First-principles data

We ran B3LYP-D4/C-PCM with 12 explicit outer waters on [MoO(C4H4O6)(OH)(H2O)2](aq) (octahedral, doublet, ligand bound by 1 alcohol O and 1 carboxyl O, protonated at alcohol O and carboxyl O; ligand, in any protonation state: L-tartrate) and found that its count of accepted hydrogen bonds from outer-sphere water is 5.